With DFT-HSE06, we obtain for the Li_Zn–Hᵢ center in InGaZnO₄ (P2/m, #10) (ordered cations, spin moment of 1 μB in the +1 charge state and 0 μB in the 0 charge state) a (+/0) level relative to the valence band maximum of 0.17 eV and a (+/0) level's depth below the conduction band minimum of 2.85 eV.